Computed values

Crystal & Symmetry & System & Functional & Result \\
\hline
Sc4SeS4 & C2/m & - & DFT-r2SCAN & total magnetic moment per atom 0.00 μB/atom \\
Ge4Te3S & P2/c & - & DFT-HSE06 & calculated direct band gap 0.75 eV \\
Mg2GeO4 & Pnma & - & DFT-HSE06 & heat of formation -2.41 eV per atom \\
barium germanide BaGe$_6$ & Cmcm & (110) slab & DFT-r2SCAN & electron work function 3.87 eV \\
silver metasilicate & P2$_1$2$_1$2$_1$ & - & DFT-r2SCAN & calculated direct band gap 1.01 eV \\
Bi$_3$SbSe$_6$ & R3m & - & r²SCAN+rVV10 & volume 28.6 A^3/atom \\
rubidium magnesium oxide Rb$_2$MgO$_2$ & Ibam & - & DFT-r2SCAN & ρ$_{calc}$ 3.98 g/cm^3; energy relative to the most stable decomposition products 3 meV atom⁻¹; E$_{coh}$ 3.60 eV per atom \\
Ag2HgGeTe2S2 & C2 & - & DFT-HSE06 & calculated E$_g$ 1.12 eV \\
MnGa4 & Im-3m & (411) surface & DFT-r2SCAN & electron work function 4.18 eV \\
bismuth cobalt manganese oxide Bi$_2$CoMnO$_6$ & C2/c & - & r²SCAN+U & volume 11.9 A^3/atom \\
Rb$_2$Sb$_4$S$_7$ & P2$_1$/c & - & DFT-r2SCAN & heat of formation -0.66 eV per atom \\
MoBe$_8$Sn$_4$Si$_3$P$_{16}$ & I$\bar{4}$ & - & DFT-r2SCAN & volume 18.5 A^3/atom \\